VPd2Ag in P4/mmm, (110) surface, 9.8 Å film; HSE06; theoretical band-gap energy: 0.00 eV
orthorhombic In<sub>2</sub>HfO<sub>5</sub> (001) in Cmcm, slab thickness = 5.4 Å; GW (G0W0@PBEsol); theoretical band-gap energy: 3.46 eV
WVS4 in Pmma, orthorhombic, 2D sheet, 2 ML; optB88-vdW; theoretical band-gap energy: 0.00 eV
orthorhombic YCu<sub>2</sub>Zn (100) in Pnma, slab thickness = 10.2 Å; r²SCAN+SOC; theoretical band-gap energy: 0.00 eV
tetragonal YNbSi (100) in P4/nmm, slab thickness = 13.9 Å; HSE06; theoretical band-gap energy: 0.00 eV
LaIr2O6 in P-31m; PBEsol; theoretical band-gap energy: 0.00 eV
V<sub>5</sub>Cr<sub>3</sub>, (110)-cut slab, t ≈ 8 Å, outermost Cr atoms replaced with Ti; LDA; theoretical band-gap energy: 0.00 eV
tetragonal Mg<sub>5</sub>S<sub>4</sub>Se (100) in I4/mmm, slab thickness = 3.7 Å; LDA; theoretical band-gap energy: 1.56 eV